First-principles data

DFT-PBEsol gives ordered Cs$_{0.75}$Li$_{0.25}$Br (Pm$\bar{3}$m) a formation energy of -1.69 eV/atom.

hybrid DFT (HSE06) gives Cd$_{2}$Mg$_{2}$SeS$_{3}$ (Imm2) a formation energy of -1.07 eV/atom.

DFT (r2SCAN) predicts that In7P2As2Sb3 (R3m) has a formation energy of -0.28 eV/atom.

r²SCAN+rVV10 predicts that ScK$_{2}$SbS$_{4}$ (P2/m) (remark: doubtful: it includes the strain energy of another functional's geometry) has a formation energy of -1.48 eV/atom.

DFT-PBEsol predicts that intermetallic Nb$_{2}$CrCu (Fm$\bar{3}$m) has a formation energy of 0.17 eV/atom.

DFT (r2SCAN) gives monoclinic ordered Rb0.5Na0.5SbS2 (C2) a formation energy of -0.81 eV/atom.

SevenNet-l3i5 (machine-learned potential) gives intermetallic TiRh$_{4}$Pt (F$\bar{4}$3m) a formation energy of -0.15 eV/atom.

vdW-DF3-opt1 predicts that the lanthanum gold antimonide La$_{2}$AuSb (P4/mmm) has a formation energy of -0.94 eV/atom.

hybrid DFT (HSE06) gives BAl$_{6}$Sb$_{6}$As (R3m) a formation energy of -0.15 eV/atom.

DFT (r2SCAN) predicts that AlLi$_{2}$BS$_{4}$ (I$\bar{4}$) has a formation energy of -1.19 eV/atom.

OFR2 gives the yttrium palladium arsenide YPd$_{2}$As$_{2}$ (P$\bar{3}$m1) a formation energy of -0.84 eV/atom.

DFT (r2SCAN) gives intermetallic Ru$_{2}$PtCuAl$_{4}$ (C222) a formation energy of -0.65 eV/atom.